Calculated properties

## ZrCoSi (Pnma)
DFT (PBEsol) results
electronic density of states near the Fermi level (within about 0.4 eV): 0.713 states/eV per atom

## cubic Laves phase NbCr$_{2}$
r2SCAN meta-GGA results
electronic density of states near the Fermi level (within about 0.4 eV): 1.024 states/eV per atom

## YNi4Cu8 (C2/m), neutral Ni-on-Cu antisite (14-fold site), 26-atom cell
HSE06 hybrid DFT results
electronic density of states near the Fermi level (within about 0.4 eV): 0.349 states/eV per atom

## TaZn$_{2}$Ga$_{4}$ (I4/mmm), Pb incorporated on the Ga sublattice (PbGa), 1/16 substitution
SOGGA results
electronic density of states near the Fermi level (within about 0.4 eV): 0.382 states/eV per atom

## LaRhSiN (P4/nmm), neutral La-on-Rh antisite (LaRh), simulation box of 32 atoms
DFT (PBEsol) results
electronic density of states near the Fermi level (within about 0.4 eV): 0.358 states/eV per atom

## face-centered cubic Pt, substitutional Nb dopant (NbPt), 3.7% Nb doping
DFT (PBEsol) results
electronic density of states near the Fermi level (within about 0.4 eV): 1.277 states/eV per atom

## Ti$_{2}$Ni$_{2}$Sn (P4$_{2}$/mnm)
HISS results
electronic density of states near the Fermi level (within about 0.4 eV): 0.312 states/eV per atom

## Hf$_{4}$C$_{3}$Sb (P6$_{3}$/mmc), P incorporated on the C sublattice (PC) (site 1 of 2), 1/18 substitution
DFT (PBEsol) results
remark: doubtful
electronic density of states near the Fermi level (within about 0.4 eV): 0.353 states/eV per atom

## LaRhAl$_{4}$Si$_{2}$ (P4/mmm)
DFT (PBEsol) results
electronic density of states near the Fermi level (within about 0.4 eV): 0.321 states/eV per atom

## Ti2PdCu2Zn2 (R-3m), neutral Zn-on-Pd antisite, 28-atom cell
r2SCAN meta-GGA results
electronic density of states near the Fermi level (within about 0.4 eV): 0.425 states/eV per atom
spin polarization near the Fermi level: 4.55 %
total magnetic moment per cell: 4.769 μB
maximum site-projected spin moment: 0.514 μB

## HfZr$_{2}$NbN$_{4}$ (R$\bar{3}$m), C incorporated on the N sublattice (CN) (next to 3 Hf and 3 Zr), 25% C doping
r2SCAN meta-GGA results
electronic density of states near the Fermi level (within about 0.4 eV): 0.291 states/eV per atom

## Ti$_{2}$V$_{10}$CrMo$_{3}$ (Pmmm)
HSE06 hybrid DFT results
electronic density of states near the Fermi level (within about 0.4 eV): 1.093 states/eV per atom
mixing energy relative to TiV$_{5}$Mo$_{2}$ and TiV$_{5}$Cr$_{2}$ in the I4/mmm structure: 2.605 meV atom⁻¹

## Ti$_{3}$AlC (Pm$\bar{3}$m), Sc incorporated on the Ti sublattice (ScTi), 1/24 substitution
AM05 results
electronic density of states near the Fermi level (within about 0.4 eV): 0.663 states/eV per atom

## tetragonal Pt$_{3}$Al (P4/mbm)
r2SCAN+SOC results
electronic density of states near the Fermi level (within about 0.4 eV): 0.518 states/eV per atom

## LaIrZn$_{11}$ (P$\bar{1}$), neutral interstitial O atom ($\mathrm{O_{i}}$), simulation box of 26 atoms
HSE06 hybrid DFT results
electronic density of states near the Fermi level (within about 0.4 eV): 0.286 states/eV per atom

## güggenite (MgCu$_{2}$O$_{3}$), Ga incorporated on the Mg sublattice (GaMg), 1/8 substitution
DFT (PBEsol) results
electronic density of states near the Fermi level (within about 0.4 eV): 0.398 states/eV per atom

## Au$_{2}$InSn$_{3}$ (P$\bar{6}$m2), neutral Au vacancy (VAu) (next to 2 Au and 6 Sn), simulation box of 36 atoms
r2SCAN meta-GGA results
electronic density of states near the Fermi level (within about 0.4 eV): 0.436 states/eV per atom

## Nb3Mo5 (Im-3m), Ti substituting for Nb, 1 in 12
DFT (PBEsol) results
electronic density of states near the Fermi level (within about 0.4 eV): 0.583 states/eV per atom

## Al (I4/mmm)
TPSS results
remark: doubtful
electronic density of states near the Fermi level (within about 0.4 eV): 0.372 states/eV per atom

## YRu$_{2}$Ga$_{2}$C (P4/mmm), neutral C vacancy (VC), simulation box of 24 atoms
HSE06 hybrid DFT results
electronic density of states near the Fermi level (within about 0.4 eV): 0.310 states/eV per atom

## L12 Ni$_{3}$Ge
HSE06 hybrid DFT results
electronic density of states near the Fermi level (within about 0.4 eV): 0.438 states/eV per atom

## TaIr$_{2}$Cu (P4/mmm), Mo incorporated on the Ta sublattice (MoTa), 1/8 substitution
DFT (PBEsol) results
electronic density of states near the Fermi level (within about 0.4 eV): 0.442 states/eV per atom

## rock-salt LuS (Fm-3m)
SOGGA results
electronic density of states near the Fermi level (within about 0.4 eV): 0.372 states/eV per atom

## Sr$_{2}$CuO$_{2}$Cl$_{2}$ (I4/mmm), neutral O vacancy (VO), simulation box of 35 atoms
optPBE-vdW results
electronic density of states near the Fermi level (within about 0.4 eV): 0.103 states/eV per atom

## Zr$_{5}$AlSb$_{3}$ (P6$_{3}$/mcm), neutral Zr-on-Al antisite (ZrAl), simulation box of 36 atoms
DFT (PBEsol) results
electronic density of states near the Fermi level (within about 0.4 eV): 0.563 states/eV per atom

## Yb$_{5}$Sn$_{3}$ (I4/mcm), neutral Sn vacancy (VSn) (10-fold site), simulation box of 32 atoms
r2SCAN meta-GGA results
remark: doubtful
electronic density of states near the Fermi level (within about 0.4 eV): 9.102 states/eV per atom

## MnGa (R$\bar{3}$m), Pb incorporated on the Ga sublattice (PbGa) (site 2 of 3), 1/13 substitution
HSE06 hybrid DFT results
electronic density of states near the Fermi level (within about 0.4 eV): 0.423 states/eV per atom
spin polarization near the Fermi level: -39.49 %
maximum site-projected spin moment: 3.861 μB

## Ti3Si2 (P4/mbm)
MS2 results
electronic density of states near the Fermi level (within about 0.4 eV): 0.769 states/eV per atom

## Nb$_{14}$WFe (P4/mmm), neutral Nb vacancy (VNb) (site 5 of 5), simulation box of 32 atoms
DFT (PBEsol) results
electronic density of states near the Fermi level (within about 0.4 eV): 1.094 states/eV per atom
spin polarization near the Fermi level: -0.87 %
total magnetic moment per cell: 0.424 μB
maximum site-projected spin moment: 0.662 μB

## Fe$_{3}$Co$_{2}$Pt$_{4}$ (C2/m)
DFT (PBEsol) results
electronic density of states near the Fermi level (within about 0.4 eV): 0.921 states/eV per atom
spin polarization near the Fermi level: -42.90 %
maximum site-projected spin moment: 2.959 μB

## Y3RuGa3Ge2 (P31m), neutral Y vacancy, 27-atom cell
mBEEF results
electronic density of states near the Fermi level (within about 0.4 eV): 0.398 states/eV per atom

## NbAu$_{2}$ (P6/mmm), Pb incorporated on the Au sublattice (PbAu), 1/18 substitution
HISS results
electronic density of states near the Fermi level (within about 0.4 eV): 0.374 states/eV per atom